formula, space group, system, theory, remark, E_vac − E_VBM [eV]
lead selenide (PbSe), Cmcm, "2D sheet, 4 layers", DFT-LDA, -, 4.6
Hf3As2S3(10-10) surface, P-62m, 6.2 Å film, PW91, -, 3.4
GaBP2, R3m, "(11-20) surface, 5.2 Å film", optB88-vdW, -, 4.5
geikielite (MgTiO3), R-3, "(0001) surface, 13.9 Å film", GGA-PBEsol, -, 5.9
CdHgS2(100) surface, Pca21, 3.6 Å film, HSE06@PBE, -, 6.2
Ge5Si(010) surface, Imm2, "18.2 Å film, hydrogen-capped", DFT-LDA, -, 4.3
In2TeSe, P63mc, "2D sheet, 2 layers", PBEsol+D3, doubtful, 5.0
Mo2S3Te, P21/m, "sheet, 2 layers", HSE, -, 6.3
InGaSeTe, P3m1, "2D sheet, 2 layers", PBE+D3(BJ), doubtful, 5.4
BiSb3Se4Te2, Pm, "2D sheet, 1 layer", DFT-LDA, -, 5.6
WMoS3Se, Cm, "2D sheet, 1 layer", GGA-PBE, doubtful, 5.9
ZrSnS4, P2/m, "sheet, 5 layers", B3LYP, -, 7.3